Calculations on Sr3Al2P4 (C2/c) with the study of doping limits (r2SCAN+rVV10, against HSE06's band edges) yield an n-type doping limit below the CBM of -0.284 eV and a p-type dopability limit above the valence band edge of -0.19 eV.
Calculations on Rh5La2B4 (Fmmm) with DFT-r2SCAN yield a theoretical density of 8.85 g/cm3, an E_compound − E_competing phases of -18 meV atom⁻¹, a cohesive energy of 6.20 eV atom⁻¹ and a D(EF) of 0.34 per eV per atom.